When an O atom (neighbours Zn at 1.98 Å (which has 4 O), In at 2.11 Å (6 O), In at 2.13 Å (6 O), Zn at 2.19 Å (5 O)) in low-density a-InGaZnO<sub>4</sub> model with ρ = 5.53 g·cm⁻³ (sample 1, generated by quenching, no defect introduced, smeared by 1 eV, energy axis anchored to the peak position measured for ZnO) is calculated with r2SCAN with a full core hole (remark: not checked against measurements; a learned potential made the glass), the O K-edge XANES peak height (absolute cross section, peak 1 of 3) is 0.74 Mb, the oxygen K-edge photoabsorption cross section at peak 2 of 3 is 0.67 Mb and the O K-edge XAS peak height (absolute cross section, 3rd of 3 peaks) is 1.13 Mb.